Formula; Symmetry; Functional; CBM effective mass [m_0]
chalcopyrite ZnSiAs2; I-42d, tetragonal; r2SCAN, without spin-orbit coupling, over all directions; 0.35